Computed values

compound, case, theory, remark, "log10 of the equilibrium site occupancy (fraction of sites) by the intact molecule at 400 °C, neglecting reactions"
a-Si3N4 slab terminated by NH2 (4.3 nm⁻²) and NH (4.3 nm⁻²), "MoO2Cl2 adsorbed on a full inhibitor layer of 1,2,4-triazole (bound by triazole + NH2* → C2H2N3* + NH3; 3.4 per nm²), less one molecule per cell,, 10 Pa gas pressure, 1.16 nm² cell", transition-state theory on HSE06-D3(BJ)//r2SCAN+rVV10, not checked against measurements; one patch of a glass that a learned potential made; the slab has a lower form; with estimated vibrations, -3.1